Calculated properties

Crystal; Symmetry; System; Method; Result
PbTiO2Se; Pmm2; -; DFT (PBE); calculated minimum vertical band gap 1.417 eV
PtGe3S2Se2; Imm2; -; optB88-vdW; average volume per atom 20.7 Å3/atom
YLuO3; P3m1; +0.8% uniaxial strain parallel to [0001]; DFT (PBEsol); average volume per atom 12.8 Å3/atom
Au4SnSb; R3; at 2 GPa; r2SCAN meta-GGA; (V − V_0)/V_0 -2.011 %
Ta4TeSe7; P3m1; -; DFT-LDA; average volume per atom 21.2 Å3/atom
CeCu2SiGe; I4mm; -0.8% (100) biaxial strain; PET-OMat-S (machine-learned potential); "strain energy per atom 1.443 meV per atom; mean in-plane stress σ_∥ (positive = tensile) -1.727 GPa"
KNaH2Te2; Pm; +3.6% uniaxial strain parallel to [010]; DFT (PBE); "cell length a 4.585 angstrom; cell length b 5.615 angstrom; cell length c 6.970 angstrom; crystal density 2.991 g cm⁻³; mean distance to the closest neighbouring atom 2.170 angstrom; minimum distance from Na to its nearest neighbors 3.249 angstrom"
Ga5AlN6; Cm; +1.6% (010) biaxial strain; DFT (PBEsol); "distance from Al to its farthest first-shell neighbor 1.918 angstrom; ε_⊥ (normal to the (010) plane) -0.819 %"